First-principles data

With HSE06 on r²SCAN geometries, we obtain for an O atom (bonded to 1 In, 1 Ga and 1 Zn; 2.97 Å from the defect) at interstitial H (charge -1; as a hydroxyl; nearest metals Zn at 2.5 Å, Zn at 2.5 Å, Ga at 2.7 Å, In at 2.9 Å and Ga at 3.0 Å) in amorphous InGaZnO4 (remark: such values missed their lab check; a learned potential made the glass; it may ionize in a larger cell; metals trap two of the electrons, and in HSE06 such forms are almost never as stable as charge +1) a nuclear quadrupole coupling constant C_Q of ¹⁷O of 5.31 MHz.